DFT results

ZrMgSb$_{2}$(10-10) surface in P-3m1, no. 164, 10.6-Å-thick slab / DFT (LDA) (remark: doubtful: it includes the strain energy of another functional's geometry) / surface energy: 0.98 J/m²
TiNb$_{2}$HfO$_{8}$(010) surface in Imm2, no. 44, 10.1-Å-thick slab / DFT-PBEsol (remark: doubtful: a label or description may not fit the structure that was computed) / surface energy: 0.75 J/m²
Zn$_{2}$CuMgSe$_{4}$(100) surface in I-42m, no. 121, 14.0-Å-thick slab / DFT (LDA) (remark: doubtful: it includes the strain energy of another functional's geometry) / surface energy: 0.68 J/m²
AlGaIrCa(11-20) surface in R3m, no. 160, 4.3-Å-thick slab / DFT-HSE06 (remark: doubtful: it includes the strain energy of another functional's geometry) / surface energy: 1.18 J/m²
ZnPt$_{2}$Rh(10-10) surface in R-3m, no. 166, 7.9-Å-thick slab / DFT-PBEsol / surface energy: 2.00 J/m²
BiHgRbBr$_{6}$(11-20) surface in P312, no. 149, 11.0-Å-thick slab / DFT-PBEsol (remark: doubtful: the cells may differ in a second way, such as a distortion that only some of them made, so their differences needn't come from the stated change) / surface energy: 0.11 J/m²
yttrium niobate(010) surface in P2/c, no. 13, 16.2-Å-thick slab / DFT-PBEsol / surface energy: 1.44 J/m²
Ru3CuAl8 in Immm, (010) surface, 12.5 Å film / BEEF-vdW (remark: doubtful: it includes the strain energy of another functional's geometry) / surface energy: 1.70 J/m²
Ti5AlSb2 in I4/mcm, (101) surface, 4.6 Å film / DFT-PBEsol / surface energy: 1.67 J/m²
PdPtTe$_{2}$Se$_{2}$(010) surface in Pc, no. 7, 19.6-Å-thick slab / rVV10 (remark: doubtful: it includes the strain energy of another functional's geometry) / surface energy: 0.38 J/m²
VHfTaO6 in P42nm, (100) surface, 7.1 Å film / DFT-r2SCAN / surface energy: 1.38 J/m²
molybdenum dioxide(311) surface in Fm-3m, no. 225, 8.9-Å-thick slab / DFT-r2SCAN / surface energy: 2.11 J/m²
ZnTiO3 in Cmc21, (110) surface, 11.8 Å film / OFR2 (remark: doubtful: it includes the strain energy of another functional's geometry) / surface energy: 1.13 J/m²
CaZnOS in P63mc, (11-20) surface, 5.6 Å film / DFT (LDA) (remark: doubtful: it includes the strain energy of another functional's geometry) / surface energy: 0.95 J/m²
Tl2SeI4 in I4/mmm, (101) surface, 5.9 Å film / r2SCAN+SOC (remark: doubtful: it includes the strain energy of another functional's geometry) / surface energy: 0.06 J/m²
BiMnSe$_{2}$Br(010) surface in Pnma, no. 62, 8.0-Å-thick slab / HSEsol (remark: not the ground state; doubtful: it includes the strain energy of another functional's geometry) / surface energy: 0.38 J/m²
Sn$_{2}$Zn$_{2}$GeO$_{8}$(100) surface in C2/m, no. 12, 5.2-Å-thick slab / MACE-MPA-0 (machine-learned potential) / surface energy: 0.27 J/m²
SnPt$_{7}$Sb$_{2}$(100) surface in I4/mmm, no. 139, 7.9-Å-thick slab / DFT-PBEsol / surface energy: 1.43 J/m²
Pd$_{3}$MgP(010) surface in P2$_{1}$/m, no. 11, 3.9-Å-thick slab / DFT-HSE06 (remark: doubtful: it includes the strain energy of another functional's geometry) / surface energy: 0.95 J/m²
PbS in P63/mmc, (11-20) surface, 4.1 Å film / PET-MAD-S 1.6 (machine-learned potential) / surface energy: 0.26 J/m²
AuRu$_{2}$Sc$_{3}$(101) surface in P4/mmm, no. 123, 12.3-Å-thick slab / optB88-vdW (remark: doubtful: it includes the strain energy of another functional's geometry) / surface energy: 2.18 J/m²
Co$_{2}$Cr(010) surface in Cmcm, no. 63, 12.8-Å-thick slab / WC (remark: doubtful: it includes the strain energy of another functional's geometry) / surface energy: 3.75 J/m²
Bi$_{2}$Zn$_{2}$Ca(10-11) surface in P-3m1, no. 164, 10.4-Å-thick slab / DFT (LDA) (remark: doubtful: it includes the strain energy of another functional's geometry) / surface energy: 0.36 J/m²
AuTa$_{4}$(001) surface in Fmmm, no. 69, 11.3-Å-thick slab / DFT-PBEsol / surface energy: 2.55 J/m²